r2SCAN meta-GGA gives ScBC [No. 194] a r2SCAN product λ⟨ω²⟩ of EPC constant and mean square phonon frequency of 666 meV² and an Allen-Dynes logarithmic average frequency ωln calculated with the r2SCAN functional of 52.5 meV.